Within rev-vdW-DF2, MoCl4 adsorbed on Si-terminated tetragonal MoSi2(112) precovered with 6.5 CH3 per nm² (1.24 nm² cell) (remark: the surface itself rearranges; the layer rearranges into a higher form than its reference, and a lower one may exist; the layer has a lower arrangement that the search missed; may include a further rebuilding of the surface) is found to have a shortest Mo–Si bond length between adsorbate and surface of 2.46 Å, a shortest adsorbate-surface Mo-Mo bond length of 2.65 Å, a shortest Cl–Si bond length between adsorbate and surface of 2.23 Å and a longest Mo-Cl bond length in the adsorbate of 2.57 Å. A nearest-neighbor Ta(Hf)–Sr(Hf) pair in hafnium oxide in Pca2₁ (q = 0, S = 1/2, approximately C1 symmetry) was studied in PBEsol on HSE06 geometries (remark: this charge is never the stable one; the electron may be partly the host's own), where its net spin magnetization summed over all Hf sites equals -0.01 electrons, its net spin magnetization summed over all O sites equals 0.99 electrons, its net spin magnetization summed over all Sr sites equals 0.02 electrons and its net spin magnetization summed over all Ta sites equals 0.00 electrons. The reaction Si-O + NH3 → Si-NH2 + H-O of one molecule with one Si-O bond in amorphous TiSi₂O₆ network (at one 1.64 Å bond chosen for a low-energy saddle point, where the Si under attack has 4 O neighbours and the leaving O has 1 Si and 1 Ti, its other bond lying at 140° to this one) was studied in rev-vdW-DF2 on r2SCAN+rVV10 geometries (remark: barely checked against measurements; a learned potential made the glass; other bonds change too; probably about 0.2 eV too low, to judge by coupled cluster on molecules; the search is unsure in glasses with a metal; includes the molecule's move from another atom, where it may react more easily), where its barrier height from the molecule's lowest-energy configuration adjacent to the bond equals 0.97 eV. Within DD-RSH-CAM, a Mn(B) center in cubic boron arsenide (remark: less sure for a partly filled d or f shell; this method missed its lab check) is found to have an ε(1+/0) − Ev of 0.17 eV, an Ec − ε(1+/0) of 1.62 eV, an ε(0/1-) − Ev of 0.66 eV and an Ec − ε(0/1-) of 1.13 eV. The etch step *OH + *OH → *O + H2O(g) (H2O forming from OH and a neighbouring OH; once the site has reacted with 2 HBr) on pristine rutile SnO₂(110) (lateral cell size: 1.29 nm²) was studied in transition-state theory on rev-vdW-DF2//r2SCAN+rVV10 (remark: not checked against measurements; sensitive to the slab's thickness; the initial surface may have a lower form; the products lie above the transition state), where its base-10 logarithm of the rate constant k (s⁻¹) for crossing the activation barrier at 25 °C equals -21.0, its base-10 logarithm of the rate constant k (s⁻¹) for crossing the activation barrier at 250 °C equals -6.2 and its base-10 logarithm of the rate constant k (s⁻¹) for crossing the activation barrier at 600 °C equals 1.7. Within HSE06-D3(BJ)//r2SCAN+rVV10, the reaction Br* + H* → HBr(g) (recombinative desorption) at the two atoms of the upper terrace's last dimer (Si-Br and Ge-H) on otherwise H-terminated Si(001)-(2×1) with rebonded SB steps (4.73 nm² simulation cell) (remark: not checked against measurements) is found to have a reaction energy including product desorption of 2.72 eV. A C atom (bonded to 2 H, C and Zn) of intact adsorbed ZnEt2 on clean monoclinic ZrO₂(1̄11) slab (adsorbed at a surface density of 0.75 × 10¹⁴ per cm²) was studied in r2SCAN+rVV10, where its C–H bond length equals 1.10 Å, its C–C bond length equals 1.53 Å, its C–Zn bond length equals 1.99 Å and its vertical distance above the highest heavy atom of the adsorbate-free surface equals 1.7 Å. Within rev-vdW-DF2, PtI* on Pt(111) (remark: this method missed its lab check) is found to have a formation energy with Pt(s), HI(g) and H₂(g) as reference states of -0.81 eV. Within HSE06 on r2SCAN geometries, CdTe (F-43m) with Al on 6.25% of the Cd sites (9.0×10²⁰ cm⁻³) (periodic array of neutral dopants, at the undoped r2SCAN+rVV10 lattice, no spin-orbit coupling) (remark: not checked against measurements; the sampled k-points may miss some valleys) is found to have a Fermi level position above the CBM (pristine host, same electron density, compensating jellium) of 1.227 eV. The reaction O-SiH2(NEt2)* + OH → O-SiH2(NEtCHMe)* + H2O (hydrogen abstraction by a radical; following O-H* + SiH2(NEt2)2 → O-SiH2(NEt2)* + HNEt2; the grafted Si is bonded to one O of the surface) on α-cristobalite SiO2(101) with 4.9 single silanols per nm² (1.63 nm² cell) was studied in HSE06-D3(BJ)//r2SCAN+rVV10 with a CCSD(T) cluster correction (remark: not checked against measurements), where its ΔE_rxn (separated reactants → separated products) equals -1.03 eV, its energy of the adsorbed products relative to the separated reactants, prior to desorption equals -1.21 eV and its volatile by-product desorption energy equals 0.18 eV. A Ni(Zr) center in zirconium disilicide in Cmcm was studied in RPBE on r2SCAN geometries (remark: not checked against measurements), where its dissolution energy of Ni with elemental bulk Ni and Zr as reference states equals 2.61 eV. Within transition-state theory on r2SCAN+rVV10 with PBEsol's prefactor, one Ru adatom at the A step of Hf(0001), the step with a square microfacet (remark: this method missed its lab check on barriers; the slab's magnetism may be an artefact) is found to have a single-path hop rate of a step-attached adatom along the step foot at 25 °C of 0.00015 s⁻¹, a single-path hop rate of a step-attached adatom along the step foot at 100 °C of 0.29 s⁻¹, a single-path hop rate of a step-attached adatom along the step foot at 250 °C of 1600 s⁻¹ and a single-path hop rate of a step-attached adatom along the step foot at 400 °C of 200000 s⁻¹. Within RPBE//rev-vdW-DF2, NiCl₂/NiSi(010) (Ni/Si-terminated, axis convention b < a < c) (remark: the same calculation in rev-vdW-DF2 missed its lab check on binding energies; some starts fell apart, so it may be short-lived) is found to have a Gibbs adsorption energy within the harmonic approximation at 200 °C and 10 Pa of -1.37 eV, a Gibbs adsorption energy within the harmonic approximation at 300 °C and 10 Pa of -1.11 eV and a Gibbs adsorption energy within the harmonic approximation at 400 °C and 10 Pa of -0.84 eV. The band of the Mo-O stretch of O bonded to Mo and two Ti (one mode per cell) at the reacting site after the step MoO2Cl2 → MoO2Cl* + Cl* on bare anatase TiO2(101) (1.2 nm² cell) was studied in r2SCAN+rVV10 (remark: not checked against measurements; the product may have lower forms), where its infrared intensity per cell for polarization perpendicular to the surface equals 62 km/mol. Within harmonic transition-state theory on r2SCAN+rVV10//rev-vdW-DF2, the reaction Ru(Me-amd)2(CO)2* → Ru(Me-amd)(CO)2* + Me-amd* on Ru(10-15) precovered with 17.7 Si per nm² (1.69 nm² cell, Me-amd: N,N'-dimethylacetamidinate) (remark: the same calculation in rev-vdW-DF2 missed its lab check on clean surfaces' barriers; the surface itself rearranges; the layer is metastable; DFT didn't follow the whole path) is found to have a lg(k_fwd/s⁻¹) at 200 °C of 9.9, a lg(k_fwd/s⁻¹) at 300 °C of 10.3, a lg(k_fwd/s⁻¹) at 400 °C of 10.5 and a log10 of the fraction of gas-phase collisions with the surface that lead to reaction at 300 °C of 0.0. one adsorbed H atom on an Nb(100) substrate was studied in transition-state theory on PBEsol with r2SCAN+rVV10's prefactor (remark: the same calculation in r2SCAN+rVV10 missed its lab check on barriers), where its single-path hopping rate in the most favorable direction at 25 °C equals 1.3e+10 s⁻¹, its single-path hopping rate in the most favorable direction at 100 °C equals 5.1e+10 s⁻¹, its single-path hopping rate in the most favorable direction at 250 °C equals 2.6e+11 s⁻¹ and its single-path hopping rate in the most favorable direction at 400 °C equals 6.6e+11 s⁻¹. Within r²SCAN, Bi on Ni's site in amorphous Ni55W45 (mean over sites) (remark: not checked against measurements; a learned potential made the glass) is found to have a substitution energy relative to bulk Bi and bulk Ni of 2.65 eV. Within LDA, monolayer AlGaTe₃ in the α-In₂Se₃ structure with atomic sequence Te–Al–Te–Ga–Te from bottom to top (polar form = the one with the fourfold metal at the bottom, this one polar too but AbBaC-stacked, with the cell kept at the polar form's) (remark: not checked against measurements; rough, as the gap is nearly or fully closed; the gap closes away from the polar form, so it's sensitive to the k-mesh; the polar form is unstable) is found to have an energy relative to the polar phase of 3.51 meV per 5-atom cell. acid hydrolysis of the Si–F bond in Si(OH)₃-F by aqueous H₃O⁺ (1 further explicit water, etchant at 1 mol/L, associative path) was studied in LC-ωPBE-D3(BJ)/SMD//B3LYP-D4 (remark: this method missed its lab check; with so few waters the separated reactants lie too high, so the etchant seems too reactive), where its Gibbs free energy of the reactant complex relative to the separated reactants at 25 °C equals 29.8 kJ mol⁻¹, its activation free energy from the separated reactants to the first transition state (Si–O bond formation) at 25 °C equals 66.1 kJ mol⁻¹, its G(adduct intermediate) − G(separated reactants) at 25 °C equals 59.5 kJ mol⁻¹, its ΔG(TS2, Si–F cleavage + H transfer) vs. separated reactants at 25 °C equals 114.3 kJ mol⁻¹ and its relative Gibbs energy of the post-reaction complex (25 °C, separated reactants as zero) equals 73.3 kJ mol⁻¹. Within HSE06-D3(BJ)//r2SCAN+rVV10 with a ωB97M-V cluster correction, the reaction N-SiHCl2* + NH2 → N-SiCl2* + NH3 (hydrogen abstraction by a radical; following N-H* + SiHCl3 → N-SiHCl2* + HCl; the grafted Si is bonded to one NH of the surface) on (0001) surface of β-Si₃N₄ covered with NH₂ (6.0 nm⁻²) and NH (6.0 nm⁻²) (computational cell spanning 1.50 nm^2) (remark: not checked against measurements) is found to have a ΔE_rxn (separated reactants → separated products) of -0.78 eV, an energy of the adsorbed products relative to the separated reactants, prior to desorption of -1.03 eV and a volatile by-product desorption energy of 0.24 eV. Within harmonic transition-state theory on optB88-vdW//rev-vdW-DF2, CHCHO(ads) → HCO(ads) + CH(ads) on Ir(100) (remark: the same calculation in rev-vdW-DF2 missed its lab check on barriers) is found to have a lg(k_fwd/s⁻¹) at 200 °C of 3.0, a lg(k_fwd/s⁻¹) at 300 °C of 4.8, a lg(k_fwd/s⁻¹) at 400 °C of 6.1 and a log10(k_rev/s⁻¹) at 300 °C, per site at unit coverages of -0.5. Within transition-state theory on rev-vdW-DF2//r2SCAN+rVV10, the reaction O-WF5* + H2O → O-WF4(OH)* + HF (co-reactant's ligand exchange; following O-H* + WF6 → O-WF5* + HF; the grafted W is bonded to one O of the surface) on hydroxylated α-Al₂O₃(0001) with 15.3 bridging OH per nm² (computational cell spanning 1.37 nm^2) (remark: r2SCAN+rVV10 missed its lab check on barriers) is found to have a log10 of the reaction rate per free site (s⁻¹) from the gas phase at 1 Torr and 100 °C of -2.5, a log10 of the reaction rate per free site (s⁻¹) from the gas phase at 1 Torr and 200 °C of -1.8, a log10 of the reaction rate per free site (s⁻¹) from the gas phase at 1 Torr and 300 °C of -1.4, a log10 of the reaction rate per free site (s⁻¹) from the gas phase at 1 Torr and 400 °C of -1.0, a log10(kf/s⁻¹) at 100 °C starting from the adsorbed pre-reaction complex of -0.5 and a log10(kf/s⁻¹) at 200 °C starting from the adsorbed pre-reaction complex of 1.9. The band of the C-C stretch of CH3 bonded to C (mixed with the bend of CH bonded to two C and O; rock of CH3 bonded to C; the higher in wavenumber of 2 such; one mode per cell) at the reacting site after the step AlMe2(OiPr) → AlMe(OiPr)* + Me* on clean Mo(110) (slab model with a cell area of 1.1 nm²) was studied in rev-vdW-DF2 (remark: not checked against measurements; the product may have lower forms), where its infrared intensity per cell for polarization perpendicular to the surface equals 0.0 km/mol. A nearest-neighbor Nᵢ–Sn(Ga) pair in gallium nitride (most stable geometry for each charge state) was studied in HSE (remark: the pair may not be bound; not checked against measurements), where its relaxation volume in charge state +1 with the Fermi level at the valence band maximum equals 18.7 Å³, its V_rel (q = +1, EF = CBM) equals 24.8 Å³, its biaxial strain coefficient of the formation energy ((001) plane, tensile strain positive) in charge state +1, Fermi energy at the valence-band maximum equals -434 meV/%, its lowest slope of formation energy vs. tensile strain among defect orientations, uniaxial stress along [100], charge +1, Fermi level at the valence band maximum equals -215 meV/% and its maximum strain derivative of the defect formation energy over orientations, uniaxial tension along [100], charge state +1, Fermi level at the VBM equals -76 meV/%.